{"compound": "Ta₂NiIrPt₂Zn₂", "space_group": "C222, #21", "method": "hybrid DFT (HSE06)", "atomic volume [A^3/atom]": 14.6}
{"compound": "ordered AlP₀.₈₇₅As₀.₁₂₅", "space_group": "P3m1, #156", "method": "DFT (r2SCAN)", "lowest zone-center optical phonon frequency (negative if imaginary) [cm⁻¹]": 47.22, "κ_l,avg (300 K) [W m⁻¹ K⁻¹]": 57.15, "lattice thermal conductivity κ_⊥ (normal to c) at room temperature [W m⁻¹ K⁻¹]": 69.67, "κ_ph ∥ c at room temperature [W m⁻¹ K⁻¹]": 32.13, "orientation-averaged phonon thermal conductivity at room temperature for isotopically pure material [W m⁻¹ K⁻¹]": 57.15}
{"compound": "CuGaGe₂O₆", "space_group": "R3, #146", "system": "on the lattice of CuGaSn2O6", "method": "HSEsol+SOC", "remark": "doubtful", "calculated band gap E_g [eV]": 0.21}
{"compound": "scandium(III) selenide", "space_group": "R-3, #148", "method": "DFT-PBEsol", "remark": "without LO-TO splitting", "highest Γ-point phonon frequency [cm⁻¹]": 312}
{"compound": "Nb2CrMn", "space_group": "Fm-3m", "system": "-2% uniaxial strain along [001]", "method": "hybrid DFT (HSE06)", "DOS near E_F (about ±0.2 eV) [states/eV per atom]": 0.674, "average band velocity magnitude at E_F [10⁵ m/s]": 4.966, "strain energy E_s [meV atom⁻¹]": 7.042, "axial stress under uniaxial loading (tensile positive) [GPa]": -8.378}
{"compound": "Ti₂As", "space_group": "P-62m, #189", "method": "BEEF-vdW", "formation energy from the elements [eV/atom]": -0.78}
{"compound": "FePtCoNi₅", "space_group": "P4/mmm, #123", "method": "DFT (LDA)", "DOS near E_F (about ±0.2 eV) [states/eV per atom]": 1.254, "spin polarisation near the Fermi level [%]": -61.09, "largest atomic spin magnetic moment [μ_B]": 2.738}
{"compound": "YAg₂Si₂", "space_group": "I4/mmm, #139", "method": "HISS", "bulk modulus B_0 [GPa]": 105}